Computed values

At the r2SCAN level, Bi₃InTe₆ [Cmc2₁, no. 36] shows a calculated widest band gap in the vicinity of the Fermi level of 0.571 eV and a calculated gap between the highest occupied and lowest unoccupied levels of 0.571 eV.
At the LDA level, a (112̄0)-oriented surface of ordered Cd₀.₂₅Zn₀.₇₅S [R3m, no. 160] (5.8 Å film) shows an electron affinity χ of 3.99 eV.
At the r2SCAN level, AgAuCa₂ [Fm3̄m, no. 225] shows a unit cell dimension a of 7.279 Å.
According to r2SCAN, the (100) surface of La3Cu [Pnma] (10.5 Å film) has a surface energy of 0.86 J/m2.
According to EV93, BaLi₂MnO₈V₂ [P3̄, no. 147] has a maximum local spin moment of 4.400 μ_B.
According to r2SCAN+rVV10, a 2D sheet of GaInSeTe [P6₃mc, no. 186] (3 layers) (remark: doubtful) has an ionization potential of 5.89 eV.
According to PBEsol, a neutral As antisite on the Al site (site 2 of 8) in Al₈As₅PSb₂ [Pm, no. 6] (48-atom cell) has a calculated widest band gap in the vicinity of the Fermi level of 0.395 eV and a calculated gap between the highest occupied and lowest unoccupied levels of 0.395 eV.
At the r2SCAN level, a neutral F interstitial in Sc2Ga2AlN5 [R3m] (40-atom cell) shows a largest displacement of a host atom of 1.978 Å.
According to MVS, a Nb-for-Ta substitution in Ba₃O₇Ta₂ [I4/mmm, no. 139] (12.5% Nb) has a N(E) within ~0.4 eV of EF of 0.253 states/eV per atom.
According to r2SCAN, a (112̄0)-oriented surface of AsAuSr [P6̄m2, no. 187] (6.7 Å film) has an electron work function of 3.90 eV.
According to HISS, a La-for-Ac substitution in AcBiK₂Se₄ [P2/m, no. 10] (1 in 4) has a calculated widest band gap in the vicinity of the Fermi level of 2.539 eV and a calculated gap between the highest occupied and lowest unoccupied levels of 2.539 eV.
According to optB88-vdW, O₆PbSn₂Sr [I4̄2m, no. 121] (remark: doubtful: the cell and its end members may not have kept one structure) has an energy relative to the composition-weighted average of SrSnO₃ and PbSnO₃ in their I4/mcm forms of -1.363 meV/atom.